DFT results

amorphous InGaZnO4, O atom (neighbours Ga at 1.90 Å (which has 5 O), In at 2.09 Å (6 O), In at 2.10 Å (5 O); 2.55 Å from the defect) at an O vacancy (charge +2; the missing O was bonded to 2 In and 1 Zn; nearest metals Zn at 2.1 Å, In at 2.2 Å, In at 2.4 Å, Ga at 3.1 Å and Ga at 3.4 Å); LAK with a full core hole on r2SCAN geometries (remark: such values missed their lab check; a learned potential made the glass); shift of the onset of the O K-edge absorption (relative to the same atom without the defect) -0.20 eV; shift of the centroid of the O K-edge absorption (relative to the same atom without the defect) -0.42 eV